According to PBEsol, monoclinic WRb₂O₂F₄ in C2/m (keeping the K₂WO₂F₄ lattice) (remark: without LO-TO splitting) has a highest Γ-point phonon frequency of 865 1/cm.
At the SOGGA11 level, In3Al2P2Sb3 in R3m (remark: without LO-TO splitting) shows a highest Γ-point phonon frequency of 388 1/cm.
According to r2SCAN, Heusler Co₂FeGe (ε_[110] = -1.2%, uniaxial) (remark: without LO-TO splitting) has a highest Γ-point phonon frequency of 261 1/cm.
At the HSE06 level, tetragonal AlW₂ in I4/mmm (remark: without LO-TO splitting) shows a highest Γ-point phonon frequency of 355 1/cm.
At the LDA level, SrAg5 in P6/mmm (remark: without LO-TO splitting) shows a highest Γ-point phonon frequency of 219 1/cm.
According to PBEsol, Sc3FeRh2 in P4/mmm (remark: without LO-TO splitting) has a highest Γ-point phonon frequency of 298 1/cm.
According to B3LYP, CsKPdGe2 in P-6m2 (-1% biaxial strain in the (10-10) plane) (remark: without LO-TO splitting) has a highest Γ-point phonon frequency of 396 1/cm.
According to GFN1-xTB (tight binding), rock-salt VC in Fm-3m (remark: without LO-TO splitting) has a highest Γ-point phonon frequency of 429 1/cm.
At the PBEsol level, LaAsTe in P4/nmm (remark: without LO-TO splitting) shows a highest Γ-point phonon frequency of 170 1/cm.
According to MACE-MPA-0 (machine-learned potential), tetragonal CoFe₂ in I4/mmm (remark: without LO-TO splitting) has a highest Γ-point phonon frequency of 279 1/cm.
At the PBEsol+D3(BJ) level, tetragonal SnZnAg₂S₄ in I4̄ (remark: without LO-TO splitting) shows a highest Γ-point phonon frequency of 348 1/cm.
According to PBEsol, tetragonal GaCuPt₂ in P4/mmm (remark: without LO-TO splitting) has a highest Γ-point phonon frequency of 218 1/cm.
According to CHGNet 0.3.0 (machine-learned potential), monoclinic Pd₈Pt₂NbTa in C2/m (ε_[100] = +1.5%, uniaxial) (remark: without LO-TO splitting) has a highest Γ-point phonon frequency of 146 1/cm.
According to MACE-MPA-0 (machine-learned potential), Nb3N2 in R-3c (remark: without LO-TO splitting) has a highest Γ-point phonon frequency of 575 1/cm.
At the SevenNet-l3i5 (machine-learned potential) level, cubic WO₃ in Pm3̄m (remark: without LO-TO splitting) shows a highest Γ-point phonon frequency of 587 1/cm.
At the PET-OMAD-S (machine-learned potential) level, monoclinic Ga₂InBPN₃ in Cm (remark: without LO-TO splitting) shows a highest Γ-point phonon frequency of 979 1/cm.
At the r2SCAN level, BaSeI in Immm (on the lattice of BaTeI) (remark: without LO-TO splitting) shows a highest Γ-point phonon frequency of 279 1/cm.
At the PBEsol level, rhombohedral ZnCuPdCa in R3m (remark: without LO-TO splitting) shows a highest Γ-point phonon frequency of 228 1/cm.
At the PET-MAD-S 1.6 (machine-learned potential) level, Ta2Pd in P4/nmm (remark: without LO-TO splitting) shows a highest Γ-point phonon frequency of 176 1/cm.
At the LDA level, rhombohedral In₄C₃ in R3̄m (remark: without LO-TO splitting) shows a highest Γ-point phonon frequency of 556 1/cm.
According to HSE06, Pb4HgSe3Te2 in R3m (remark: without LO-TO splitting) has a highest Γ-point phonon frequency of 144 1/cm.
According to r2SCAN, PdAu2Zn in I-4m2 (remark: without LO-TO splitting) has a highest Γ-point phonon frequency of 167 1/cm.
At the HISS level, cubic Pd₂Na in Fd3̄m (remark: without LO-TO splitting) shows a highest Γ-point phonon frequency of 270 1/cm.
At the r2SCAN+D3(BJ) level, rhombohedral GaAlMg₃Se₆ in R3m (ε_[11̄00] = -1.5%, uniaxial) (remark: without LO-TO splitting) shows a highest Γ-point phonon frequency of 374 1/cm.